Simulation summary

Crystal, Space group, System, Theory, Result, experiment
Ni3In2, "P-3m1, no. 164", lattice parameters set to Ag3In2 values, MS0, density of states within about 0.2 eV of the Fermi energy 1.167 states/eV per atom; spin polarisation near the Fermi level -50.84 %; highest spin moment of any atom 1.144 μB, -
PdTe, "Fm-3m, no. 225", -, optB88-vdW, density of states within about 0.2 eV of the Fermi energy 0.656 states/eV per atom; ⟨v_F⟩ 9.114 10⁵ m/s, -
Cr2BiTe6, P-31m, -, PBEsol+SOC, density of states within about 0.2 eV of the Fermi energy 0.498 states/eV per atom; highest spin moment of any atom 2.631 μB; maximum absolute local orbital moment 0.024 μB, -
Nb3WS6, "R3, no. 146", -, DFT (PBEsol), density of states within about 0.2 eV of the Fermi energy 0.572 states/eV per atom, -
Mg2HfPb, P4/mmm, -, MS2, density of states within about 0.2 eV of the Fermi energy 0.452 states/eV per atom; ⟨v_F⟩ 6.025 10⁵ m/s, -
Hf6RuGa2, P-62m, at 8 GPa, rMS-RPBEl, density of states within about 0.2 eV of the Fermi energy 0.910 states/eV per atom, -
ThCu2Sb2, "P-3m1, no. 164", +2.25% (0001) biaxial strain, r2SCAN meta-GGA, density of states within about 0.2 eV of the Fermi energy 0.072 states/eV per atom; strain energy 12.65 meV per atom; average in-plane stress (tensile positive) 3.777 GPa, -
Ba6CaAu, "I4/mmm, no. 139", -, HSE06 hybrid DFT, density of states within about 0.2 eV of the Fermi energy 1.177 states/eV per atom, -
Y4Rh2Co2BC, I4/mmm, -, r2SCAN meta-GGA, density of states within about 0.2 eV of the Fermi energy 0.351 states/eV per atom; spin polarisation near the Fermi level -15.46 %; highest spin moment of any atom 1.012 μB, -
V6WSi, Pm-3, -, BEEF-vdW, density of states within about 0.2 eV of the Fermi energy 0.864 states/eV per atom, -
KVHFBr2, "Pmmm, no. 47", lattice parameters set to KVHFCl2 values, TASK, density of states within about 0.2 eV of the Fermi energy 0.414 states/eV per atom; spin polarisation near the Fermi level 100 %; highest spin moment of any atom 2.016 μB, -
FeCo8, I4/mmm, -2% uniaxial strain along [110], DFT (PBEsol), density of states within about 0.2 eV of the Fermi energy 1.050 states/eV per atom; spin polarisation near the Fermi level -68.31 %; highest spin moment of any atom 2.566 μB; strain energy 2.356 meV per atom; σ_uniaxial (tensile > 0) -3.489 GPa, -
C40 TiSi2, -, uniaxially strained by +1.5% along [1-100], HSE06 hybrid DFT, density of states within about 0.2 eV of the Fermi energy 0.311 states/eV per atom; strain energy 3.055 meV per atom; σ_uniaxial (tensile > 0) 4.719 GPa, -
Hf2PtNiSi4, "Pm, no. 6", -1.5% (001) biaxial strain, revTPSS, density of states within about 0.2 eV of the Fermi energy 0.268 states/eV per atom, -
IrGe, "Pnma, no. 62", "[100], [001] shear strain component = +3.6%", DFT (PBEsol), density of states within about 0.2 eV of the Fermi energy 0.556 states/eV per atom; strain energy 4.779 meV per atom; shear stress σ_s 2.686 GPa, -
PtIrCu2Al6, "P3m1, no. 156", -, rSCAN, density of states within about 0.2 eV of the Fermi energy 0.198 states/eV per atom, -
Nb2ZnAl3, "R-3m, no. 166", -, r2SCAN meta-GGA, density of states within about 0.2 eV of the Fermi energy 0.273 states/eV per atom; Voigt–Reuss–Hill shear modulus 115.8 GPa; VRH Young's modulus 277.7 GPa; elastic tensor component C11 303.2 GPa; elastic tensor component C12 76.38 GPa; elastic tensor component C13 74.57 GPa, -
MnAlB, "C2/m, no. 12", +3.6% (001) biaxial strain, AM05, density of states within about 0.2 eV of the Fermi energy 0.304 states/eV per atom, -
VPtGe, "P21/m, no. 11", -, r2SCAN meta-GGA, density of states within about 0.2 eV of the Fermi energy 0.494 states/eV per atom; Voigt–Reuss–Hill shear modulus 76.96 GPa; VRH Young's modulus 204.6 GPa; Poisson's ratio (Voigt–Reuss–Hill average) 0.329; longitudinal sound velocity v_l (polycrystalline) 4.983 km/s; v_t (polycrystal) 2.514 km/s, -
simple cubic As, -, -, r2SCAN meta-GGA, density of states within about 0.2 eV of the Fermi energy 0.401 states/eV per atom; ⟨v_F⟩ 16.75 10⁵ m/s, -
TaV8Mo, C2/m, -, HSE06 hybrid DFT, density of states within about 0.2 eV of the Fermi energy 1.010 states/eV per atom, -
Heusler Co2MnGa, "Fm-3m, no. 225", "(001) plane strained biaxially by +3.6%, remaining dimensions unchanged", WC, density of states within about 0.2 eV of the Fermi energy 0.673 states/eV per atom; ⟨v_F⟩ 1.834 10⁵ m/s; spin polarisation near the Fermi level 60.45 %; highest spin moment of any atom 2.717 μB, "unstrained Co2MnGa (L21, Fm-3m): ordered moment = 3 μB (for Mn)"
Ba3Ge2Si2, Immm, at 4.5 GPa, DFT-LDA, density of states within about 0.2 eV of the Fermi energy 0.555 states/eV per atom, -
Ti3Co2Au3, P-62m, -, r2SCAN meta-GGA, density of states within about 0.2 eV of the Fermi energy 0.693 states/eV per atom, -